1. Cu in C2/m, Pd substituting for Cu (site 1 of 2), 1 in 27: HSE06 hybrid DFT density of states within about 0.4 eV of the Fermi level 0.202 states/eV per atom